Simulation summary

At the r2SCAN meta-GGA level, Ca3ZnPS2Cl (Immm) (remark: doubtful: the cell and its end members may not have kept one structure) shows an E_mix (ref. Ca4PS2Cl and Zn4PS2Cl, both I4/mmm) of 58.28 meV/atom. According to GGA-PBEsol, CaZn3PS2Cl (Immm) (remark: doubtful: the cell and its end members may not have kept one structure) has an E_mix (ref. Ca4PS2Cl and Zn4PS2Cl, both I4/mmm) of 66.52 meV/atom.